{"formula": "monoclinic C16H16ClNO2S2", "sg": "Pc", "xc": "r²SCAN+rVV10", "b-axis hole mass mh,b [mₑ]": 11, "hole effective mass along a [mₑ]": 27, "effective hole mass along the ab-plane normal [mₑ]": 38}
{"formula": "rhombohedral Ba6Nb4O18Sn", "sg": "R-3m", "xc": "r2SCAN meta-GGA", "effective hole mass parallel to the ab plane [mₑ]": 3.4, "effective mass of holes in the c direction [mₑ]": 22}
{"formula": "orthorhombic AlCu2GaO7Sr2", "sg": "Ima2", "xc": "r2SCAN meta-GGA", "b-axis hole mass mh,b [mₑ]": 2.7, "effective mass of holes in the c direction [mₑ]": 3.1, "hole effective mass along a [mₑ]": 28}
{"formula": "tetragonal Ag2HgSiTe4", "sg": "I-42m", "xc": "r²SCAN+rVV10", "effective hole mass parallel to the ab plane [mₑ]": 0.49, "effective mass of holes in the c direction [mₑ]": 0.46}
{"formula": "monoclinic Cs2Se4Sn2Sr", "sg": "C2/m", "xc": "r²SCAN+rVV10", "b-axis hole mass mh,b [mₑ]": 0.28, "effective mass of holes at 11° to the a-axis [mₑ]": 1.1, "mh at 11° to the (001) plane normal [mₑ]": 7.8}
{"formula": "orthorhombic BrCl3Cs2Hg", "sg": "Immm", "xc": "r²SCAN+rVV10", "b-axis hole mass mh,b [mₑ]": 0.31, "hole effective mass along a [mₑ]": 0.41}
{"formula": "monoclinic Br6CsCuZr", "sg": "C2", "xc": "r²SCAN+rVV10", "b-axis hole mass mh,b [mₑ]": 3.8, "hole effective mass along a [mₑ]": 11}
{"formula": "washing soda (Na2CO3·10H2O)", "xc": "r²SCAN+rVV10", "effective hole mass along a direction tilted 2° from the c axis [mₑ]": 20}
{"formula": "Mg3Fe4Mo6O24", "sg": "P-1", "xc": "r²SCAN+U", "hole eff. mass (10° from [111]) [mₑ]": 17, "effective mass of holes at 15° to the b-axis [mₑ]": 34}
{"formula": "monoclinic Ni2O8Te3", "sg": "C2/c", "xc": "r²SCAN+U", "effective hole mass along a direction tilted 2° from the c axis [mₑ]": 3.5, "b-axis hole mass mh,b [mₑ]": 3.6, "hole effective mass at 2° from the normal to the bc plane [mₑ]": 11}
{"formula": "monoclinic Se8Sn2Zr3", "sg": "C2/m", "xc": "r²SCAN+rVV10", "effective hole mass along a direction tilted 8° from the c axis [mₑ]": 0.31, "hole effective mass at 8° from the normal to the bc plane [mₑ]": 0.45, "b-axis hole mass mh,b [mₑ]": 0.93}
{"formula": "tetragonal BO4Sb", "sg": "I4_1/amd", "xc": "r2SCAN meta-GGA", "effective hole mass parallel to the ab plane [mₑ]": 1.6, "effective mass of holes in the c direction [mₑ]": 3.6}
{"formula": "hexagonal BaLi2O4Si", "sg": "P6_3cm", "xc": "r2SCAN meta-GGA", "effective hole mass parallel to the ab plane [mₑ]": 2.4, "effective mass of holes in the c direction [mₑ]": 21}
{"formula": "Na2LiP", "sg": "P63/mmc", "xc": "r2SCAN meta-GGA", "effective hole mass parallel to the ab plane [mₑ]": 0.81, "effective mass of holes in the c direction [mₑ]": 27}
{"formula": "monoclinic Ba6NPSb2", "sg": "P2_1/c", "xc": "r²SCAN+rVV10", "effective hole mass along the ab-plane normal [mₑ]": 0.62, "b-axis hole mass mh,b [mₑ]": 1.1, "hole effective mass along a [mₑ]": 1.4}
{"formula": "CsYMgCl6", "sg": "P312", "xc": "r²SCAN+rVV10", "effective hole mass parallel to the ab plane [mₑ]": 4.1}
{"formula": "orthorhombic CdSb2", "sg": "Pna2_1", "xc": "r²SCAN+rVV10", "hole effective mass along a [mₑ]": 0.39, "effective mass of holes in the c direction [mₑ]": 0.50, "b-axis hole mass mh,b [mₑ]": 0.82}
{"formula": "trigonal AcBe2H8Li", "sg": "P-3", "xc": "r2SCAN meta-GGA", "effective hole mass parallel to the ab plane [mₑ]": 1.5, "effective mass of holes in the c direction [mₑ]": 1.3}
{"formula": "YAsO3", "sg": "R3m", "xc": "r2SCAN meta-GGA", "effective hole mass parallel to the ab plane [mₑ]": 3.8, "effective mass of holes in the c direction [mₑ]": 22}
{"formula": "Cs2Sr3Br8", "sg": "C2/m", "xc": "r²SCAN+rVV10", "b-axis hole mass mh,b [mₑ]": 4.0, "effective hole mass along a direction tilted 4° from the c axis [mₑ]": 12}
{"formula": "monoclinic AgKNaSb", "sg": "P2_1/m", "xc": "r²SCAN+rVV10", "b-axis hole mass mh,b [mₑ]": 0.95, "mh at 6° to the (001) plane normal [mₑ]": 1.0, "effective mass of holes at 6° to the a-axis [mₑ]": 3.2}
{"formula": "orthorhombic BaCaCuF6", "sg": "Imma", "xc": "r2SCAN meta-GGA", "b-axis hole mass mh,b [mₑ]": 21}
{"formula": "Na2Al2Sb3", "sg": "P21/c", "xc": "r²SCAN+rVV10", "effective mass of holes in the c direction [mₑ]": 0.88, "b-axis hole mass mh,b [mₑ]": 0.99, "hole effective mass along a [mₑ]": 1.9}
{"formula": "orthorhombic GaScTe3", "sg": "Pnma", "xc": "r²SCAN+rVV10", "b-axis hole mass mh,b [mₑ]": 0.16, "hole effective mass along a [mₑ]": 1.6, "effective mass of holes in the c direction [mₑ]": 3.7}
{"formula": "orthorhombic F3HTl2", "sg": "Immm", "xc": "r²SCAN+rVV10", "b-axis hole mass mh,b [mₑ]": 0.70, "hole effective mass along a [mₑ]": 3.0}
{"formula": "triclinic C11H17Br2N3Zn", "sg": "P-1", "xc": "r²SCAN+rVV10", "hole eff. mass (18° from [110]) [mₑ]": 6.9, "effective mass of holes at 12° to the a-axis [mₑ]": 17}
{"formula": "BaMgS2", "sg": "P4/nmm", "xc": "r²SCAN+rVV10", "effective hole mass parallel to the ab plane [mₑ]": 0.42, "effective mass of holes in the c direction [mₑ]": 34}
{"formula": "Rb2KBi2Cl9", "sg": "P321", "xc": "r²SCAN+rVV10", "effective hole mass parallel to the ab plane [mₑ]": 3.0, "effective mass of holes in the c direction [mₑ]": 0.72}
{"formula": "Nb2O2(SO4)3", "sg": "Pna21", "xc": "r2SCAN meta-GGA", "hole effective mass along a [mₑ]": 18, "effective mass of holes in the c direction [mₑ]": 47}
{"formula": "Cs2Ca3F8", "sg": "C2/m", "xc": "r2SCAN meta-GGA", "b-axis hole mass mh,b [mₑ]": 6.8, "effective mass of holes at 9° to the a-axis [mₑ]": 8.3, "mh at 9° to the (001) plane normal [mₑ]": 18}
{"formula": "Li2In2Te3S", "sg": "C2", "xc": "r²SCAN+rVV10", "effective mass of holes at 17° to the a-axis [mₑ]": 0.23, "b-axis hole mass mh,b [mₑ]": 1.1, "mh at 17° to the (001) plane normal [mₑ]": 6.1}
{"formula": "monoclinic BeCs2S2", "sg": "P2_1/c", "xc": "r²SCAN+rVV10", "hole effective mass along a [mₑ]": 1.8, "b-axis hole mass mh,b [mₑ]": 5.4}